Simulation summary

With r²SCAN, we obtain for the 16 O atoms (those within 4 Å of the defect) at an O vacancy holding two H (charge 0; as two H on metals; the missing O was bonded to 2 Ga and 1 Zn; nearest metals Ga at 1.9 Å, Zn at 2.1 Å, Ga at 2.5 Å, Ga at 3.1 Å and Zn at 3.4 Å) in amorphous form of InGaZnO$_{4}$ (remark: not checked against measurements; a learned potential made the glass) an average O 1s XPS binding-energy shift (initial-state approximation, referenced to the same atoms without the defect) of 0.03 eV.